Computed values

Compound  Symmetry  System  Theory  Remark  Surface formation energy [J m⁻²]
rock salt lead selenide  -  (001)-oriented surface, 9.3 Å film  SCAN  -  0.3
Ga3As2Sb  Imm2  (010) surface, 18.6 Å film  PBE  doubtful: it includes the strain energy of another functional's geometry  0.6